compound; space group; case; method; remark; direct multiphonon capture cross-section at 150 K (hole capture at charge -2) [cm²]
zinc-blende CdTe; F-43m; vacancy of Cd, net spin 1 μB at charge -1 and 0 μB at charge -2; HSE06 + one-dimensional multiphonon theory; "one charge is never the lowest (negative U); from an extrapolated curve; such values missed their lab check badly, and real capture can be far faster"; 9.2e-15